Calculated properties

crystal & space group & case & method & remark & result \\
\hline
Mg$_{2}$Si$_{5}$N$_{8}$ & Cc & - & HSE & - & calculated E$_{g}$ (direct) 4.78 eV \\
Na$_{2}$La$_{2}$TiW$_{2}$O$_{12}$ & R$\bar{3}$ & NSP calculation & r²SCAN & - & modulus of rigidity 54.3 GPa; modulus of elasticity in tension 138 GPa \\
RaNiS$_{2}$ & Cmcm & - & HSE06, with r2SCAN's spin-orbit correction & - & calculated energy gap of the photodiode's absorbing layer 1.73 eV \\
3R-Ta$_{2}$CS$_{2}$ & - & - & r2SCAN, intrinsic part, bands filled at 300 K & - & r2SCAN spin Hall conductivity with spin polarization parallel to the spin current 76 ħ/e S/cm; r2SCAN SHC -129 ħ/e S/cm \\
sillenite-type Bi$_{12}$O$_{16}$(PO$_{4}$) & - & - & r²SCAN & - & bulk modulus B$_{0}$ 57 GPa \\
cubic Ca3ErPd4 & Im-3m, cubic & - & r²SCAN & 4f levels left out & calculated bandgap 0.0 eV \\
Hg3HfTe2Cl6 & P21/c & - & r2SCAN+rVV10 & - & modulus of rigidity 9 GPa; modulus of elasticity in tension 23 GPa \\
LaNi$_{2}$GeAs & I4mm & - & r²SCAN & - & net magnetization 0.0 Bohr magnetons per atom \\